| Compound | Case | Functional | Remark | Initial-state O 1s binding-energy shift (relative to its element's mean in the defect-free film) [eV] | Initial-state O 1s binding-energy shift (relative to the same atom without the defect) [eV] |
|---|---|---|---|---|---|
| amorphous In-Ga oxide (In:Ga = 1:1) | O atom (bonded to 2 In and 1 Ga; 3.54 Å from the defect) at interstitial H (charge +1; as a hydroxyl; nearest metals Ga at 2.4 Å, Ga at 2.5 Å, Ga at 2.5 Å, Ga at 2.6 Å and In at 3.2 Å) | r2SCAN meta-GGA | not checked against measurements; a learned potential made the glass; without the cell's charged background, about 0.2 eV higher per unit of positive charge; with the core hole its sign may differ | -0.12 | 0.14 |
| a-GaZnO (Ga:Zn = 2:1) | O atom (bonded to 3 Ga; 3.44 Å from the defect) at an O vacancy holding one H (charge +1; as H on metal; the missing O was bonded to 2 Ga and 2 Zn; nearest metals Zn at 1.9 Å, Ga at 1.9 Å, Zn at 2.4 Å, Ga at 2.4 Å and Zn at 3.4 Å) | r2SCAN meta-GGA | not checked against measurements; a learned potential made the glass; without the cell's charged background, about 0.2 eV higher per unit of positive charge; with the core hole its sign may differ | 0.45 | -0.05 |
| a-InZnO (In:Zn = 5:1) | O atom (bonded to 4 In; 2.84 Å from the defect) at interstitial H (charge +1; as a hydroxyl; nearest metals In at 2.6 Å, In at 2.6 Å, In at 2.6 Å, In at 2.8 Å and In at 3.4 Å) | r2SCAN meta-GGA | not checked against measurements; a learned potential made the glass; without the cell's charged background, about 0.2 eV higher per unit of positive charge; with the core hole its sign may differ | -0.04 | -0.06 |
| amorphous In-Zn oxide (In:Zn = 1:5) | O atom (bonded to 1 In and 3 Zn; 2.90 Å from the defect) at an O vacancy (charge 0; the missing O was bonded to 2 In and 2 Zn; nearest metals In at 1.5 Å, Zn at 2.0 Å, In at 2.5 Å, Zn at 2.5 Å and Zn at 3.3 Å) | r2SCAN meta-GGA | not checked against measurements; a learned potential made the glass; includes a lasting rearrangement of the glass; with the core hole its sign may differ | 0.03 | 0.10 |
| a-InGaO (In:Ga = 1:2) | O atom (of a hydroxyl; neighbours In at 2.22 Å (which has 6 O), In at 2.24 Å (7 O), In at 2.35 Å (6 O); H at 0.984 Å; 0.98 Å from the defect) at interstitial H (charge +1; as a hydroxyl; nearest metals Ga at 2.4 Å, In at 2.6 Å, In at 2.7 Å, In at 2.9 Å and Ga at 3.1 Å) | r2SCAN meta-GGA | not checked against measurements; a learned potential made the glass; without the cell's charged background, about 0.2 eV higher per unit of positive charge; with the core hole its sign may differ | 0.43 | 0.71 |
| a-GaZnO (Ga:Zn = 1:5) | O atom (bonded to 4 Zn; 2.95 Å from the defect) at an O vacancy with one H 2.1 Å away (charge -1; as H on metal; the missing O was bonded to 1 Ga and 2 Zn; the metals nearest to the vacant site are Ga at 1.4 Å, Zn at 1.7 Å, Zn at 1.7 Å, Zn at 2.9 Å and Ga at 3.2 Å) | r2SCAN meta-GGA | not checked against measurements; a learned potential made the glass; metals trap two of the electrons, and in HSE06 such forms are almost never as stable as charge +1; without the cell's charged background, about 0.2 eV higher per unit of positive charge; with the core hole its sign may differ | -0.23 | -0.12 |
| a-InGaZnO (In:Ga:Zn = 10:1:1) | O atom (bonded to 3 In; 3.95 Å from the defect) at interstitial H (charge -1; as H on metal; nearest metals In at 1.9 Å, In at 2.0 Å, Zn at 2.5 Å, In at 3.0 Å and In at 3.6 Å) | r2SCAN meta-GGA | not checked against measurements; a learned potential made the glass; usually not the lowest form at this charge; without the cell's charged background, about 0.2 eV higher per unit of positive charge; with the core hole its sign may differ | -0.31 | -0.05 |
| amorphous In-Ga-Zn oxide (In:Ga:Zn = 1:2:1) | O atom (bonded to 3 In and 1 Zn; 3.30 Å from the defect) at an O vacancy with one H 2.3 Å away (charge -1; as H on metal; the missing O was bonded to 1 In, 2 Ga and 1 Zn; the metals nearest to the vacant site are Ga at 1.6 Å, In at 1.7 Å, Ga at 2.5 Å, Zn at 2.6 Å and In at 3.7 Å) | r2SCAN meta-GGA | not checked against measurements; a learned potential made the glass; metals trap two of the electrons, and in HSE06 such forms are almost never as stable as charge +1; without the cell's charged background, about 0.2 eV higher per unit of positive charge; with the core hole its sign may differ | -0.62 | -0.28 |
| a-InZnO (In:Zn = 2:1) | O atom (bonded to 3 In; 2.68 Å from the defect) at an O vacancy holding one H (charge +1; as H on metal; the missing O was bonded to 4 In; nearest metals In at 1.9 Å, In at 2.4 Å, In at 2.4 Å, In at 2.8 Å and Zn at 3.5 Å) | r2SCAN meta-GGA | not checked against measurements; a learned potential made the glass; without the cell's charged background, about 0.2 eV higher per unit of positive charge; with the core hole its sign may differ | 0.00 | 0.28 |
| amorphous form of Ga2O3 | O atom (bonded to 3 Ga; 3.18 Å from the defect) at interstitial H (charge -1; as a hydroxyl; nearest metals Ga at 2.5 Å, Ga at 2.5 Å, Ga at 2.7 Å, Ga at 3.2 Å and Ga at 3.2 Å) | r2SCAN meta-GGA | not checked against measurements; a learned potential made the glass; metals trap two of the electrons; without the cell's charged background, about 0.2 eV higher per unit of positive charge; with the core hole its sign may differ | -0.29 | -0.07 |
| a-InGaZnO (In:Ga:Zn = 1:1:4) | O atom (bonded to 1 Ga and 2 Zn; 2.37 Å from the defect) at interstitial H (charge +1; as a hydroxyl; nearest metals Zn at 2.3 Å, Ga at 2.4 Å, Zn at 2.5 Å, Ga at 2.6 Å and Zn at 3.1 Å) | r2SCAN meta-GGA | not checked against measurements; a learned potential made the glass; includes a lasting rearrangement of the glass; without the cell's charged background, about 0.2 eV higher per unit of positive charge; with the core hole its sign may differ | 0.07 | -0.05 |
| a-GaZnO (Ga:Zn = 5:1) | O atom (bonded to 3 Ga; 3.19 Å from the defect) at an O vacancy (charge +2; the missing O was bonded to 3 Ga; nearest metals Ga at 1.9 Å, Ga at 2.6 Å, Ga at 2.8 Å, Ga at 3.0 Å and Ga at 3.0 Å) | r2SCAN meta-GGA | not checked against measurements; a learned potential made the glass; includes a lasting rearrangement of the glass; without the cell's charged background, about 0.2 eV higher per unit of positive charge; with the core hole its sign may differ | 0.36 | 0.07 |